Computed values

## MoReS3Se (P-6m2, #187), (0001) biaxial strain, ε = +1%
WC results
density of states within about 0.4 eV of the Fermi energy: 0.423 states/eV per atom

## TaWSe4 (Pmmn)
LAK results
remark: doubtful
density of states within about 0.4 eV of the Fermi energy: 0.396 states/eV per atom

## ZrHfSi4 (zirconium hafnium silicide) (C2/m, #12), with the lattice vectors of ZrTiSi4
DFT (PBEsol) results
density of states within about 0.4 eV of the Fermi energy: 0.249 states/eV per atom

## Ga4GeTe7 (P-3m1, #164), with the lattice vectors of Sc4GeTe7
DFT (LDA) results
density of states within about 0.4 eV of the Fermi energy: 0.441 states/eV per atom

## Mn3PtCu2Al6 (P2/m), at 4.5 GPa
revTPSS results
density of states within about 0.4 eV of the Fermi energy: 0.414 states/eV per atom
DOS spin polarization near EF: -15.57 %
maximum atom-resolved spin moment: 2.154 μB

## Mg2HgIn2Pb intermetallic (Pm, #6), (010) biaxial strain, ε = -1%
DFT (PBE) results
density of states within about 0.4 eV of the Fermi energy: 0.395 states/eV per atom

## HfMo2N3 (hafnium molybdenum nitride) (C2/m, #12), uniaxial strain ∥ [010]: +0.8%
DFT (PBEsol) results
density of states within about 0.4 eV of the Fermi energy: 0.358 states/eV per atom

## IrPt7Si8 (Pm), +1.5% biaxial strain in the (100) plane
DFT (PBE) results
density of states within about 0.4 eV of the Fermi energy: 0.255 states/eV per atom
E_strained − E_unstrained: 6.537 meV/atom
average of the two in-plane principal stresses (tension taken as positive): 4.464 GPa

## TiZn2 intermetallic (I4/mmm, #139)
DFT (r2SCAN) results
density of states within about 0.4 eV of the Fermi energy: 0.618 states/eV per atom

## Nb2CN (Fd-3m)
WC results
density of states within about 0.4 eV of the Fermi energy: 0.360 states/eV per atom

## CsKNO8Br (I-4m2)
DFT (LDA) results
remark: doubtful: the average over energy may be far from the value at the Fermi level itself, and can even change the other way
density of states within about 0.4 eV of the Fermi energy: 0.624 states/eV per atom

## rhombohedral bismuth
AM05 results
remark: doubtful: the k-mesh, or the interpolation on it, may be too coarse
density of states within about 0.4 eV of the Fermi energy: 0.210 states/eV per atom